According to HSE, the silicon atom jump along Si(0)–Si(III)–O at entry 17 (2.34 Å Si–Si bond, 129° Si–O–Si angle) of the -3.0%-strained model H interface between Si(110) and SiO2 has an E_form vs. the atom in crystalline Si of 4.04 eV, an energy change ΔE of the diffusion jump of -0.350 eV and a migration energy of 2.14 eV. According to PET-MAD (a learned potential), the O jump along the O–Si(4+)–O linkage around site 20 (∠Si–O–Si = 149° and 144°) in Si(001)–SiO2 interface model B has an energy change ΔE of the diffusion jump of -0.0962 eV and a migration energy of 0.83 eV. According to PET-MAD (a learned potential, unrelaxed), In substituting for Si in plane 3 (site 2, 4 Si neighbors) at the a-Ti0.50Si0.50/Si interface, sample 24 has a segregation energy with respect to a bulk site of -0.0508 eV. At the r2SCAN (VASP, relaxed) level, As_Si at the a-Ti0.50(Si,Ge)0.50/Si0.5Ge0.5 contact (sample 1, plane 2, site 1, neighbours: 1 Ge, 3 Si) shows a segregation energy with respect to a bulk site of -0.586 eV, an n-SBH change of -0.322 eV and a change in volume relative to the undoped structure of 4.10 Å³.